CuPN2 (space group I-42d) | PBEsol | lowest q = 0 optical phonon frequency ν_opt (minus sign if imaginary): 119.7 1/cm | ⟨ε_∞⟩: 6.879 | polarization-averaged long-wavelength refractive index: 2.623 | n_e − n_o: -0.034
rutile-type IrO2, uniaxially strained by +2% along [100], zero transverse strain | PET-OMAD-S (machine-learned potential) | lowest q = 0 optical phonon frequency ν_opt (minus sign if imaginary): 175.0 1/cm
BaPdZn2 (space group R-3m), +3.6% biaxial strain in the (0001) plane, other dimensions held | HSE06 | lowest q = 0 optical phonon frequency ν_opt (minus sign if imaginary): 42.61 1/cm
YV2Ga2 (space group I4/mmm) | PBEsol | lowest q = 0 optical phonon frequency ν_opt (minus sign if imaginary): 139.6 1/cm
HfZr2TiO8 (space group Imm2) | r2SCAN | lowest q = 0 optical phonon frequency ν_opt (minus sign if imaginary): 62.85 1/cm | directionally averaged lattice thermal conductivity κ_L at room temperature: 5.725 W/mK | Tr(κ_L)/3 at room temperature with zero isotopic mass variance: 5.746 W/mK
Y2ZnPt3 (space group R-3m), constrained to the Y2ZnNi3 lattice | HSE06 | lowest q = 0 optical phonon frequency ν_opt (minus sign if imaginary): 59.65 1/cm
Mo2IrRh (space group Cmmm) | HSE06 | lowest q = 0 optical phonon frequency ν_opt (minus sign if imaginary): 109.4 1/cm
KLiCu2Br4 (space group I222), uniaxially strained by +1% along [010], zero transverse strain | PBEsol | lowest q = 0 optical phonon frequency ν_opt (minus sign if imaginary): 28.45 1/cm
AgRhS2 (space group P3m1) | SevenNet-l3i5 (machine-learned potential) | lowest q = 0 optical phonon frequency ν_opt (minus sign if imaginary): -38.36 1/cm
Hg3Zn2Se5 (space group R3m) | optPBE-vdW | lowest q = 0 optical phonon frequency ν_opt (minus sign if imaginary): 14.23 1/cm
Rh2Cu3 (space group R-3m), ε_biax = +1.5% in the (0001) plane | r2SCAN | lowest q = 0 optical phonon frequency ν_opt (minus sign if imaginary): 72.00 1/cm
KInSTe (space group Cc) | MACE-MPA-0 (machine-learned potential) | lowest q = 0 optical phonon frequency ν_opt (minus sign if imaginary): 40.69 1/cm
Rh2ZnAl (space group Fm-3m) | HISS | lowest q = 0 optical phonon frequency ν_opt (minus sign if imaginary): 220.2 1/cm
Sn7C (space group Pmm2) | HSE06 | lowest q = 0 optical phonon frequency ν_opt (minus sign if imaginary): 37.26 1/cm
MoRuAl (space group I4mm) | PET-MAD-S 1.6 (machine-learned potential) | lowest q = 0 optical phonon frequency ν_opt (minus sign if imaginary): 205.1 1/cm
β-Lu2Si2O7, ε_biax = +1.5% in the (100) plane | PBEsol | lowest q = 0 optical phonon frequency ν_opt (minus sign if imaginary): 90.26 1/cm | ⟨ε_∞⟩: 3.314 | polarization-averaged long-wavelength refractive index: 1.821; vs measured: Lu2Si2O7 (C2/m): refractive index = 1.74 (Ce-doped)
InGa3P3Sb (space group P3m1) | r2SCAN | lowest q = 0 optical phonon frequency ν_opt (minus sign if imaginary): 44.80 1/cm
NaSrScF6 (space group P312) | r2SCAN | lowest q = 0 optical phonon frequency ν_opt (minus sign if imaginary): 68.15 1/cm
Ta2TiWSi4 (space group Pmm2) | PBEsol | lowest q = 0 optical phonon frequency ν_opt (minus sign if imaginary): 56.74 1/cm
Ca2RuZn6 (space group P-3m1) | SevenNet-l3i5 (machine-learned potential) | lowest q = 0 optical phonon frequency ν_opt (minus sign if imaginary): 80.35 1/cm
Nb2InC MAX phase (space group P63/mmc) | HSE06 | lowest q = 0 optical phonon frequency ν_opt (minus sign if imaginary): 69.69 1/cm
rock-salt PbSe, +1.8% shear, axes [001] and [110] | HSE06 | lowest q = 0 optical phonon frequency ν_opt (minus sign if imaginary): 18.59 1/cm
TiPdNiAu (space group I-4m2) | EAM (force field) | lowest q = 0 optical phonon frequency ν_opt (minus sign if imaginary): 118.5 1/cm
Co2NbSi2 (space group I4/mmm) | SevenNet-l3i5 (machine-learned potential) | lowest q = 0 optical phonon frequency ν_opt (minus sign if imaginary): 156.2 1/cm
BeCd4SeTe4 (space group R3m) | PET-OMAD-S+D3(BJ) (machine-learned potential) | lowest q = 0 optical phonon frequency ν_opt (minus sign if imaginary): 20.42 1/cm
Y5In (space group P4/mmm) | HSE06 | lowest q = 0 optical phonon frequency ν_opt (minus sign if imaginary): 60.23 1/cm
CuAl (space group Pm-3m), ε_biax = +0.8% in the (001) plane | PBEsol (remark: doubtful: the k-mesh, or the interpolation on it, may be too coarse) | lowest q = 0 optical phonon frequency ν_opt (minus sign if imaginary): 254.7 1/cm
GaAl3P2Sb2 (space group R3m), +3.6% shear, axes [11-20] and [1-100] | PET-MAD-S 1.6 (machine-learned potential) | lowest q = 0 optical phonon frequency ν_opt (minus sign if imaginary): 44.43 1/cm
CdLa2 (space group Cmcm) | HSE06 | lowest q = 0 optical phonon frequency ν_opt (minus sign if imaginary): 20.14 1/cm
Cd2Zn3Te5 (space group I-4m2), +1.2% shear, axes [100] and [001] | PBEsol | lowest q = 0 optical phonon frequency ν_opt (minus sign if imaginary): 31.99 1/cm
Ba3STe2 (space group P-3m1) | PBEsol | lowest q = 0 optical phonon frequency ν_opt (minus sign if imaginary): 56.26 1/cm | ⟨ε_∞⟩: 6.023 | polarization-averaged long-wavelength refractive index: 2.454
In5Ga2P5As2 (space group R3m), -0.75% biaxial strain in the (0001) plane | r2SCAN | lowest q = 0 optical phonon frequency ν_opt (minus sign if imaginary): 30.80 1/cm